| crystal | symmetry | theory | remark | result |
|---|---|---|---|---|
| Ga2GeV12S24 | Imm2, no. 44 | HSE06 | - | computed bandgap 1.12 eV |
| La5Sc4Ag4 | I4/m, no. 87 | r2SCAN | - | La 5d partial density of states at the Fermi level per eV per La atom 0.91; La 4f partial density of states at the Fermi level per eV per La atom 0.093; Sc 3d partial density of states at the Fermi level per eV per Sc atom 0.87; Ag 4d partial density of states at the Fermi level per eV per Ag atom 0.046 |
| CsAuTl | P2_1/c, no. 14 | r2SCAN | - | Drude plasma frequency 2.00 eV; Fermi velocity vF (rms) 3.42 ×10⁵ m/s; ρ·λ 45.0 ×10⁻¹⁶ Ω m²; minimum plasma frequency 1.62 eV; ħω_p (max) 2.31 eV; ρλ product along the best axis 35.2 ×10⁻¹⁶ Ω m² |
| Cs2PbCd2Te4 | C2/m, no. 12 | r²SCAN shifted to the HSE06 gap + SOC | - | long-wavelength limit of the optical refractive index n∞ 2.71; ε∞ 7.33; refractive index at 589 nm 3.22; Δn (long-wavelength limit) 0.129; birefringence at 589 nm 0.236; photon energy at which the direct absorption coefficient reaches 1 μm⁻¹ 1.89 eV |
| Cs3RbHg2Cl8 | P-3m1, no. 164 | r²SCAN+rVV10 shifted to the HSE06 gap | - | long-wavelength limit of the optical refractive index n∞ 1.67; ε∞ 2.78; refractive index at 589 nm 1.70; Δn (long-wavelength limit) 0.081; birefringence at 589 nm 0.088; Abbe number 31 |
| NdTbO2(CN2) | P3m1, no. 156 | r2SCAN | - | hole effective mass mh* in the (001) plane 3.4 m_0; hole eff. mass (c direction) 2.5 m_0 |
| TlC3H2Se | P-1 | r²SCAN shifted to the HSE06 gap | - | computed onset–gap separation (E_onset − E_gap) 0.17 eV; photon energy at which the direct absorption coefficient reaches 10 μm⁻¹ 2.67 eV; coefficient of direct absorption for 589 nm light 0.00 per μm; ideal solar conversion efficiency of a 0.5 micron thick PV cell without phonon-assisted absorption 15.8 % |
| La2Pt4InSi3 | P-4m2, no. 115 | r2SCAN | - | compression modulus 142 GPa |
| YbThSi2O7 | C2 | r2SCAN | - | mean Bader effective charge QB of Yb 1.73 e; mean Bader effective charge QB of Th 2.80 e; mean Bader effective charge QB of Si 3.33 e; mean Bader effective charge QB of O -1.60 e |
| TiIr | Cmmm, no. 65 | r2SCAN | metallic, and in good metals electrons carry most of the heat | κe (Wiedemann–Franz, 300 K) 25 W m-1 K-1; B/G ratio 2.96; speed of sound (longitudinal) 5.11 km s⁻¹; speed of sound (transverse waves) 2.47 km s⁻¹; average acoustic velocity 2.78 km s⁻¹; ΘD 336 K; κph,min 0.93 W m-1 K-1 |
| B-type Tb2O3 | - | r2SCAN | - | mean Bader effective charge QB of Tb 2.15 e; mean Bader effective charge QB of O -1.43 e |
| Ba6Au5Bi | Immm, no. 71 | r2SCAN | - | mean Bader effective charge QB of Ba 1.24 e; mean Bader effective charge QB of Au -1.21 e; mean Bader effective charge QB of Bi -1.44 e |
| Ag3RuO3F3 | R3 | r2SCAN | - | Drude plasma frequency 0.82 eV; Fermi velocity vF (rms) 0.99 ×10⁵ m/s; ρ·λ 78.0 ×10⁻¹⁶ Ω m²; minimum plasma frequency 0.66 eV; ħω_p (max) 0.89 eV; ρλ product along the best axis 68.7 ×10⁻¹⁶ Ω m² |
| Tl2SrNpBr8 | P2/m, no. 10 | r²SCAN+rVV10 | - | energy above the ground-state hull 88 meV atom⁻¹; cohesive energy 3.50 eV atom⁻¹; density 5.01 g cm⁻³ |
| Sr2Pd4In5 | Fmmm, no. 69 | r2SCAN | - | real part of the dielectric constant at a wavelength of 633 nm -7.5; imaginary dielectric function ε2(633 nm) 11 |
| TbRhSn | P-62m | r2SCAN | - | lightness in the CIE L*a*b* color space 75; a* value -2; CIELAB yellow-blue coordinate b* 1; CIELAB chroma C* 2 |